Computed values

Calculations on Ti2MnRh in P4/mmm with r2SCAN yield a bulk modulus B of 206 GPa.

With r2SCAN, we obtain for LaIrGe2 in Cmcm, no. 63 a distance between the nearest iridium and germanium atoms of 2.41 Å and a distance between the nearest lanthanum and germanium atoms of 3.28 Å.

Calculations on filled skutterudite PrOs4Sb12 with r2SCAN yield an ε_2^inter(0.5 eV) of 8.0, an ε_2^inter(0.75 eV) of 2.2, an ε_2^inter(1 eV) of 3.3, an ε_2^inter(1.25 eV) of 19, an ε_2^inter(1.5 eV) of 17 and an ε_2^inter(2 eV) of 16.

With r2SCAN, we obtain for Na2CuRhO4 in P2/m, no. 10 a logarithmic derivative of the magnetic moment with respect to volume of 0.03 and a K of 127 GPa.

Calculations on Tl3Cu2Br2Cl5 in I4/mmm with r²SCAN+U+rVV10 yield a N_6s(E_F) of Tl in states/(eV·Tl atom) of 0.026, a N_6p(E_F) of Tl in states/(eV·Tl atom) of 0.005, a N_3d(E_F) of Cu in states/(eV·Cu atom) of 0.35, a N_4p(E_F) of Br in states/(eV·Br atom) of 0.12 and a N_3p(E_F) of Cl in states/(eV·Cl atom) of 0.16.

With r2SCAN, we obtain for SrY3In4 in P4/mmm a N_4d(E_F) of Sr in states/(eV·Sr atom) of 0.35, a N_4d(E_F) of Y in states/(eV·Y atom) of 0.81, a N_5s(E_F) of In in states/(eV·In atom) of 0.036 and a N_5p(E_F) of In in states/(eV·In atom) of 0.24.

Calculations on Al2SnOCl6 in P2_1/c, no. 14 with HSE06 yield a computed E_g^dir of 4.98 eV, a computed E_g (with SOC) of 4.83 eV and a computed minimum vertical band gap in the presence of SOC of 4.88 eV.

Calculations on Hg2(HF2)F4 in C2/m, no. 12 with r2SCAN yield a distance between the nearest hydrogen and fluorine atoms of 1.14 Å and a distance between the nearest mercury and fluorine atoms of 2.13 Å.

Calculations on DyPt2In in P6_3/mmc, no. 194 with r2SCAN yield an avg. Bader charge (Dy) of 1.72 e, an avg. Bader charge (Pt) of -1.18 e and an avg. Bader charge (In) of 0.64 e.

Calculations on K4La3ScS8 in R-3m with r²SCAN+rVV10 yield an in-plane (ab) hole effective mass of 0.93 m_e and a hole effective mass along [001] of 3.9 m_e.

Calculations on Hf2GaTe in Cmcm with r²SCAN+rVV10 yield a density of states at the Fermi energy including spin-orbit interaction of 0.31 per eV per atom.

Calculations on Ba2BiFeO6 in Fm-3m, no. 225 with HSE06 yield a computed E_g^dir of 1.12 eV and a computed E_g (with SOC) of 1.15 eV.